DFT results

[r2SCAN on r2SCAN+rVV10 geometries] dried a-SiO2 slab with a free OH coverage of 1.4 nm⁻² and strained Si exposed at the surface, surface Si atom (bonded to 4 O, and to O of the adsorbate; 1.5 Å below the adsorbate-free surface's top heavy atom) beside intact adsorbed SiMe3(OMe), coverage 0.69 per nm² (remark: one small patch, and a learned potential made the glass; the surface is metastable, as it has a lower form): Bader atomic charge q(Si) in the electronic ground state = 3.23 e, Si Bader charge (core-hole state, incl. hole charge) = 3.35 e
[r2SCAN on r2SCAN+rVV10 geometries] Si(111) with a full monolayer of H, one bound to each top Si atom, surface Si atom (bonded to H and 3 Si; 0.9 Å below the adsorbate-free surface's top heavy atom) beside reacted F2 (split into 2 × F (on Si)), coverage 0.87 per nm² (remark: other products may be lower): Bader atomic charge q(Si) in the electronic ground state = 0.44 e, Si Bader charge (core-hole state, incl. hole charge) = -0.84 e